Calculated properties

AlN(10-10), with one OH on each top Al and one H on each top N, after replacing 6.5 OH per nm² by Cl, 0.93 nm^2 surface supercell
functional: r2SCAN+rVV10
remark: the starting surface has a lower form
VBM of the upper half of the slab vs. vacuum: -7.04 eV
vacuum-referenced CBM projected on the upper half of the slab: -2.72 eV

Ru(10-10) with one top-layer Ru atom replaced by P
functional: rev-vdW-DF2
vertical position of P above the clean surface's outermost atoms: -0.24 angstrom
P displacement from the ideal lattice site: 0.24 angstrom
closest phosphorus–ruthenium contact distance: 2.46 angstrom
Bader charge of the phosphorus atom: -0.29 e
maximum host-atom displacement: 0.10 angstrom

hexagonal boron nitride, cobalt interstitial defect, under the most favourable growth conditions for the dopant, Δμ_Co = 0 eV relative to the elemental phase
functional: r2SCAN+rVV10 with HSE06 band edges
remark: a lower state may be missing; not checked against measurements
charge-state +1 formation energy (EF at the VB maximum): 0.12 eV
charge-state 0 formation energy (EF at the VB maximum): 4.10 eV
charge-state -1 formation energy (EF at the VB maximum): 8.40 eV
charge-state -2 formation energy (EF at the VB maximum): 14.79 eV
defect formation energy with EF halfway between the VBM and CBM: 2.88 eV

isolated system of one neutral magnesium atom and one neutral rubidium atom, sign convention: + for a positive Rb end, state: lowest found
functional: scalar-relativistic r2SCAN
electric dipole moment at an internuclear distance of 3 Å: 1.36 D
electric dipole moment at an internuclear distance of 3.25 Å: 1.90 D
electric dipole moment at an internuclear distance of 3.5 Å: 2.27 D

surface reaction Ta(CH3)3Cl* + Al(CH3)2Cl2* ⟶ Ta(CH3)4Cl* + Al(CH3)Cl2* on the Al-terminated Al3Ta(110) slab
functional: optB88-vdW//rev-vdW-DF2
remark: this method puts whole depositions too far uphill
ΔE_rxn (species adsorbed separately): 0.52 eV

interstitial Sr atom in organosilicate glass (SiCOH) with CH3:Si = 1:1, charge q = +1, EF − E_VBM = Eg/2, mean of the per-cell minimum-energy sites
functional: DD-PBE0 on r2SCAN geometries
remark: not checked against measurements; the glass is a bond-switching model
solution energy relative to an isolated Sr atom: -1.79 eV

F-terminated m-HfO2(-111) (18.3 F nm⁻²), ligand transfer F* + Hhfac → hfac* + HF, which hands hfac to a top Hf atom (originally bonded to 5 F and 3 O), 1.31 nm^2 surface supercell
functional: transition-state theory on RPBE//r2SCAN+rVV10
remark: r2SCAN+rVV10 missed its lab check on barriers; the barrier may be largely the molecule's release from another site; the starting site has a lower form; the surface is metastable, as it has a lower form
log10 of the rate per vacant site in s⁻¹ for barrier crossing from the gas phase, 1 Torr and 150 °C: -25.8
log10 of the rate per vacant site in s⁻¹ for barrier crossing from the gas phase, 1 Torr and 250 °C: -21.1
log10 of the rate per vacant site in s⁻¹ for barrier crossing from the gas phase, 1 Torr and 350 °C: -17.9

cubic molybdenum (Mo) (#229), sulfur interstitial defect
functional: r2SCAN meta-GGA
relaxation volume V_rel calculated with a supercell of 216 lattice sites: 19.6 Å3
shortest defect–Mo distance: 2.14 angstrom
Bader net charge of the sulfur atom forming the defect: -1.26 e

clean TiN(100), C atom (bonded to 2 H, C and I) of intact adsorbed EtI, adsorption density 0.86 nm⁻²
functional: PBEsol ΔSCF on r2SCAN+rVV10 geometries
remark: its lab check passed, but had no case like this
C 1s core-level binding energy (CLBE, Fermi-level reference, aligned to one measured peak): 285.20 eV

gas-phase fragmentation of Zn(SH) into atomic zinc and SH
functional: B2GP-PLYP-D3(BJ)//ωB97X-D3(BJ)
remark: not checked against measurements
dissociation energy at 0 K: 1.20 eV

In2O3 with an amorphous structure, In atom (bonded to 4 O; 3.77 Å from the defect) at an O vacancy holding one H (charge +1; as H on metal; the missing O was bonded to 3 In; nearest metals In at 2.2 Å, In at 2.2 Å, In at 2.3 Å, In at 3.8 Å and In at 3.8 Å)
functional: r2SCAN meta-GGA
remark: not checked against measurements; a learned potential made the glass; without the cell's charged background, about 0.2 eV higher per unit of positive charge; with the core hole its sign may differ
In 1s binding energy shift in the initial-state approximation, relative to the In mean in the pristine film: 0.34 eV
In 1s BE shift (initial state only, same atom, defective minus pristine): 0.00 eV

reaction SiN(CH3)2* → N(CH3)2* + Si* on Si-terminated hexagonal MoSi2(10-11)
functional: rev-vdW-DF2
r(N···Si) of the scissile bond in the transition structure: 2.47 angstrom
abs(ν_imag) at the TS, rigid slab: 87 1/cm
transition-state net Bader charge of the adsorbate: -0.50 e
zero-point energy correction to the forward activation energy: -0.02 eV

an O vacancy with added H and F near the interface of amorphous Al2O3 on amorphous InGaZnO4, 0.4 Å into the amorphous Al2O3 from interface 2
functional: HSE06 hybrid DFT
remark: one site in one model; this method missed its lab check
one third of the trace of the 115In hyperfine tensor A, atom with the most spin, charge state +1: 6014.7 MHz

gas-phase dissociative electron attachment e⁻ + iPrNH2 → NHiPr⁻ + H, parent molecule: isopropylamine
functional: ωB97M-V//ωB97X-D3(BJ)
remark: not checked against measurements
thermochemical threshold at 0 K: 3.54 eV

gas-phase reaction Ir(CH2CHCH2)(CO)3 → Ir(CH2CHCH2)(CO)2 + CO
functional: a collision-limit estimate on CCSD(T)//PBE0-D3(BJ) with Lindemann falloff
remark: not checked against measurements
log k upper limit (base 10, k in s⁻¹) at 300 °C and 100 Pa N2: 6.6

SiCl3OC(CH3)(CHC(CH3)(O)) adsorbed on Ru/Si-terminated CsCl-type RuSi(110)
functional: rev-vdW-DF2
remark: a lower, chelated state may have been missed
adsorption-induced change in zero-point energy: -0.01 eV
Bader net charge Q_ads: -1.02 e
work function shift on adsorption at 1 adsorbate per 1.7 nm²: -0.31 eV
highest adsorbate normal-mode frequency (harmonic approximation): 3055 1/cm

a-InGaZnO4 obtained at a quenching rate of 270 K ps⁻¹, Ga atom (bonded to 4 O; 3.49 Å from the defect) at interstitial H (charge -1; as H on metal; nearest metals Zn at 1.7 Å, In at 1.8 Å, Zn at 2.9 Å, Ga at 3.2 Å and In at 3.4 Å)
functional: HSE06 on r2SCAN geometries
remark: such values missed their lab check; a learned potential made the glass; usually not the lowest form at this charge; includes a lasting rearrangement of the glass; the sign means little, as η is near 1
⁷¹Ga QCC (C_Q): 10.9 MHz

cubic aluminum (Al) (#225), Cu on one Al site paired with F displaced from the center of a second, vacant Al site, cell with 108 lattice sites, actual separation 4.51 Å, nominal site separation 4.88 Å, 1 bridging host atom, F 3-fold coordinated to Al
functional: r2SCAN meta-GGA
shortest fluorine-aluminum distance: 1.93 angstrom
off-center displacement of F: 1.56 angstrom

copper cluster containing 3 atoms, supported on silver(111), most stable structure located, not reacted with the substrate
functional: r2SCAN+rVV10
remark: this method missed its lab check
per-atom dissociation energy of the supported cluster into isolated adatoms: 0.29 eV
detachment energy of one atom to an isolated adatom: 0.62 eV
formation energy per atom relative to the bulk metal: 1.09 eV
binding energy per atom relative to free atoms (positive = bound): 3.05 eV

gaseous RuBr⁺, quintet, cation of: ruthenium monobromide
functional: ωB97X-D3(BJ)
ZPE correction: 0.021 eV
ω_harm: 341 1/cm

H substituting for O in a TiN(001)/monoclinic HfO2(010)/TiN(001) stack carrying 3.7 extra O atoms per nm², interface #1, 2.0 Å from the electrode's outermost atomic layer, first shell of 2 Hf and 1 Ti, 9.4×10¹³/cm²
functional: DFT (PBEsol)
remark: one site in one model; only its sign was checked against measurements
ΔSBH for electrons (positive = increase in effective work function): -0.04 eV

clean W(110), MoOCl4 adsorbed on a full inhibitor layer of aniline (bound by aniline → C6H6N* + ½ H2; 2.0 per nm²), simulation cell cross-section 1.48 nm²
functional: optB88-vdW//r2SCAN+rVV10
remark: not checked against measurements
ΔE_ads for the molecularly adsorbed state (negative = stable): -5.14 eV

intermediate in the aqueous cleavage of the Si-H bond of Si(GeH3)2(OH)-H (a cluster model of SiGe) by HF2⁻, 3 further explicit waters, etchant at 1 mol/L, associative path; at this point: adduct
functional: B3LYP-D4/C-PCM
interatomic distance r(Si-H) for the bond to the departing group: 1.486 angstrom
Si–F distance to the incoming group: 1.785 angstrom
angle between the newly formed bond and the leaving-group bond: 90 °

dimerized Si(100) (2×1) with a monolayer of H, one on each dimer atom, C atom (in C9H17HfN2; bonded to 3 H and N; one of 4 alike) of the adsorbed product of the step Si-H* + HfCp(NMe2)3 → Si-Hf(C5H5)(NMe2)2* + HNMe2, adsorption density 0.85 nm⁻²
functional: r2SCAN on r2SCAN+rVV10 geometries
remark: the product may have lower forms
ground-state Bader charge of C: 0.43 e
C Bader charge (core-hole state, incl. hole charge): -0.72 e
adsorbate Bader electron gain in the core-hole state (overstates charge transfer): 0.16
full span of initial-state C 1s XPS shifts within the set of like atoms (highest − lowest): 0.10 eV

product complex of the gas-phase protolysis InCp + HCOOH → In(HCOO) + CpH, in the singlet electronic state
functional: r2SCAN-D4//ωB97X-D3(BJ)
remark: not checked against measurements
enthalpy relative to the separated reactants at 298 K: -29.1 kJ mol⁻¹

orthorhombic Al4OSi6Sr10 (#71), r2SCAN-optimized geometry with lattice parameters a < b < c
functional: HSE06 + Boltzmann transport with a constant relaxation time
remark: the same calculation in r2SCAN missed its lab check on Hall coefficients for a constant mean free path; the mean Hall coefficient's sign depends on the scattering that is assumed; so anisotropic that a polycrystal's value can lie far from the mean; numerically unsure, as it hardly conducts in one direction
initial slope dρ_H/dB of the ordinary Hall resistivity for B ∥ a at 295 K (negative if electron-like): -391 ×10⁻¹⁰ m³/C
295 K ordinary Hall coeff. (low field, B along b, − for electrons, + for holes): -30.3 ×10⁻¹⁰ m³/C
weak-field ordinary Hall constant at 295 K for a c-axis field (positive if hole-like): -20.8 ×10⁻¹⁰ m³/C
directional mean of the ordinary Hall coefficient for ωcτ ≪ 1 at 295 K (RH < 0 for electrons): -147 ×10⁻¹⁰ m³/C

an interstitial O2 molecule in amorphous In-Ga-Zn oxide (In:Ga:Zn = 4:2:3), at a site beside a void where it rests at charge -1 as a superoxide ion, with O bonded to Zn at 2.10 Å, Zn at 2.17 Å, and O bonded to Zn at 2.05 Å, Zn at 2.48 Å, Fermi level at the conduction band minimum, against O2 gas
functional: HSE06 (relaxed in HSE06)
remark: a learned potential made the glass; not checked against measurements, and a related check on crystals missed; without dispersion; one site in one model; includes a lasting rearrangement of the glass
defect formation energy E^f[X^q] for q = -1: 0.67 eV

orthorhombic titanium disilicide (TiSi2) (#70), off-center S_Ti, a < b < c axis setting
functional: RPBE
remark: not checked against measurements
ΔEf relative to the most stable S site (Ti-rich limit set by E_f = 0 for a native defect): 5.15 eV
ΔEf relative to the most stable S site (Si-rich limit set by E_f = 0 for a native defect): 0.10 eV
defect formation energy relative to the lowest-energy S site, with chemical potentials halfway between their extremes: 2.62 eV

the reaction SiH3OC(CH3)(CHC(CH3)(O))* → SiH2OC(CH3)(CHC(CH3)(O))* + H* on Si-terminated CoSi2(111)
functional: RPBE//rev-vdW-DF2
remark: the saddle is mainly another motion than the bond's breaking
transition-state energy referenced to the vapor-phase reactant: 0.78 eV

freestanding (110)-oriented cubic fluorite CeO2 (Fm-3m) film 12 cation layers thick, pristine surface
functional: r2SCAN+rVV10
remark: not checked against measurements
interlayer spacing between cation layers 1 and 2 (numbered from the surface, averaged over both faces): 1.661 angstrom
interlayer spacing between cation layers 2 and 3 (numbered from the surface, averaged over both faces): 2.046 angstrom
interlayer spacing between cation layers 3 and 4 (numbered from the surface, averaged over both faces): 1.865 angstrom
interlayer spacing between cation layers 4 and 5 (numbered from the surface, averaged over both faces): 1.943 angstrom
interlayer spacing between cation layers 5 and 6 (numbered from the surface, averaged over both faces): 1.905 angstrom
interlayer spacing between cation layers 6 and 7 (numbered from the surface, averaged over both faces): 1.927 angstrom

OH-terminated amorphous SiO2 (4.1 OH nm⁻²), reaction MeSH → SMe* + H* (by S-H scission, opening one of the surface's Si-O bonds; MeSH = methanethiol), lateral cell area 1.45 nm², under 10 Pa of gas
functional: transition-state theory on rev-vdW-DF2//r2SCAN+rVV10
remark: this method missed its lab check on sticking probabilities; a lower path may exist; one patch of a glass that a learned potential made; the slab has a lower form; with estimated vibrations
common logarithm of the forward reaction rate coefficient (per second, from the adsorbed state) at 250 °C: -3.6

clean Ir(111), surface Ir atom (bonded to 9 Ir, and to F of the adsorbate; level with the adsorbate-free surface's top heavy atom; one of 3 alike) beside the adsorbed product of the step MoF6 → MoF5* + F*, adsorption density 0.98 nm⁻²
functional: r2SCAN+rVV10
remark: the product may have lower forms
smallest bonded Ir–Ir distance: 2.67 angstrom
longest Ir–Ir bond length: 2.74 angstrom
iridium–fluorine bond distance to the adsorbate: 2.10 angstrom